DFT results

We ran DFT-PBEsol on the 8-formula-unit perovskite BaZrO$_3$ cell containing 1 Bi and 1 Na in place of Ba atoms (unstressed, most stable arrangement identified, Pm space group, pseudo-cubic notation with a ≤ b ≤ c) (remark: not checked against measurements; includes local shifts around the defects) and found that its site-averaged Zr polar displacement δ$_a$ is 0.000 Å, its average polar displacement of Zr along b is 0.052 Å and its average Zr polar off-centering along c is 0.054 Å.